With r²SCAN+rVV10, we obtain for PdSe4S2Br2 in No. 2 an avg. Bader vol. (Pd) of 19.2 Å3, an avg. Bader vol. (Se) of 24.5 Å3, an avg. Bader vol. (S) of 26.7 Å3 and an avg. Bader vol. (Br) of 33.0 Å3.

Calculations on MnNiPdPt in Pmmm with DFT-r2SCAN yield an avg. Bader vol. (Mn) of 10.0 Å3, an avg. Bader vol. (Ni) of 11.2 Å3, an avg. Bader vol. (Pd) of 15.5 Å3 and an avg. Bader vol. (Pt) of 18.3 Å3.

With DFT-r2SCAN, we obtain for La2MnZn3Ge4 in No. 115 an avg. Bader vol. (La) of 22.9 Å3, an avg. Bader vol. (Mn) of 15.2 Å3, an avg. Bader vol. (Zn) of 15.5 Å3 and an avg. Bader vol. (Ge) of 22.8 Å3.

Calculations on ZnB4O7 in Cmcm with DFT-r2SCAN yield an avg. Bader vol. (Zn) of 9.1 Å3, an avg. Bader vol. (B) of 1.2 Å3 and an avg. Bader vol. (O) of 11.0 Å3.

With DFT-r2SCAN, we obtain for SrLa2Sn2 in P4/mbm an avg. Bader vol. (Sr) of 22.5 Å3, an avg. Bader vol. (La) of 30.6 Å3 and an avg. Bader vol. (Sn) of 42.3 Å3.

With DFT-r2SCAN, we obtain for Mg2Rh in No. 139 an avg. Bader vol. (Mg) of 6.8 Å3 and an avg. Bader vol. (Rh) of 37.0 Å3.

Calculations on KSeH in No. 11 with r²SCAN+rVV10 yield an avg. Bader vol. (K) of 22.3 Å3, an avg. Bader vol. (H) of 8.3 Å3 and an avg. Bader vol. (Se) of 44.0 Å3.

Calculations on Mo12Ge3Si in No. 47 with DFT-r2SCAN yield an avg. Bader vol. (Mo) of 14.8 Å3, an avg. Bader vol. (Ge) of 15.3 Å3 and an avg. Bader vol. (Si) of 14.7 Å3.

With DFT-r2SCAN, we obtain for ZnGa4Al4 in No. 139 an avg. Bader vol. (Zn) of 16.1 Å3, an avg. Bader vol. (Ga) of 18.8 Å3 and an avg. Bader vol. (Al) of 14.2 Å3.

Calculations on Sr2IrGa6 in No. 164 with DFT-r2SCAN yield an avg. Bader vol. (Sr) of 18.1 Å3, an avg. Bader vol. (Ir) of 26.1 Å3 and an avg. Bader vol. (Ga) of 19.9 Å3.

Calculations on Ba3AgSi2O8 in No. 12 with DFT-r2SCAN yield an avg. Bader vol. (Ag) of 14.6 Å3, an avg. Bader vol. (Ba) of 23.2 Å3, an avg. Bader vol. (Si) of 2.8 Å3 and an avg. Bader vol. (O) of 15.1 Å3.

Calculations on Sr3Ca3TiS8 in R-3m with r²SCAN+rVV10 yield an avg. Bader vol. (Sr) of 18.6 Å3, an avg. Bader vol. (Ca) of 13.5 Å3, an avg. Bader vol. (Ti) of 9.3 Å3 and an avg. Bader vol. (S) of 33.6 Å3.